LaCuGa₃ (space group Fmm2); r²SCAN+D3(BJ)-ATM+SOC; density of states N(E) averaged over approximately E_F ± 0.4 eV: 0.303 states/eV per atom
Mn₂Pt₆Ni (space group Fmmm); PBEsol (remark: not the ground state); E_f: -0.24 eV atom⁻¹
Cs2CaF4 (space group I4/mmm), (001) surface, 7.4 Å film; r2SCAN; surface energy: 0.16 J/m2
TiPd (space group P4/mmm), Cu substituting for Pd, 1 in 16; HSE06; density of states N(E) averaged over approximately E_F ± 0.4 eV: 0.896 states/eV per atom
V₃W₅ (space group P4/mmm), (110) slab, 6.5 Å slab; PBEsol; WF: 4.92 eV
EuGe2-type BaSi₂, neutral barium vacancy, Ba-rich limit, 27-atom supercell; r²SCAN+SOC; E_f: 2.61 eV
Y3AgPd8Bi4 (space group I4/mmm); PBEsol; E_f: -0.52 eV atom⁻¹
TaCrN (space group P31m), (101̄0) slab, 8.7 Å slab; r²SCAN+rVV10 (remark: doubtful: the run may have ended in a false, metastable or unconverged electronic or spin state); net magnetization: 0.68 Bohr magnetons per atom
ordered Ir₂Mg₀.₅Zn₀.₅Al (space group I4/mmm); HSE06 (remark: doubtful: it includes the strain energy of another functional's geometry); mixing energy relative to Ir₂ZnAl and Ir₂MgAl in the P4/mmm structure: -4.946 meV/atom
RhPd₁₂Ag₃ (space group P4/mmm), neutral palladium vacancy (site 3 of 5), supercell size: 32 atoms; r2SCAN (remark: doubtful); density of states N(E) averaged over approximately E_F ± 0.4 eV: 0.986 states/eV per atom; spin polarisation in the vicinity of the Fermi level: -27.86 %; total magnetization of the cell: 9.166 Bohr magnetons
MgHfSb (space group P4/nmm); r2SCAN; E_f: -0.52 eV atom⁻¹
Ti4VIr3 (space group I4/mmm); PBEsol; density of states N(E) averaged over approximately E_F ± 0.2 eV: 0.501 states/eV per atom; modulus of rigidity (Hill average): 87.38 GPa; E_Hill: 232.4 GPa; elastic stiffness coefficient c11: 349.5 GPa; elastic stiffness coefficient c12: 168.3 GPa; elastic stiffness coefficient c13: 159.1 GPa
C15 LaAl₂, neutral lanthanum vacancy, supercell size: 24 atoms; HSE06; density of states N(E) averaged over approximately E_F ± 0.4 eV: 0.439 states/eV per atom
LaIrSbO (space group P4/nmm), neutral Ir-on-La antisite, 32-atom cell, from the pure elements; r²SCAN-L (remark: doubtful: it includes the strain energy of another functional's geometry); E_f: 6.66 eV
Al₂SiSe (space group I4̄2d), (110) slab, 8.0 Å slab; r²SCAN+D3(BJ); ionization potential (IP): 5.30 eV
ordered LaP₀.₂As₀.₈ (space group Immm); vdW-DF3-opt1; density of states N(E) averaged over approximately E_F ± 0.2 eV: 0.111 states/eV per atom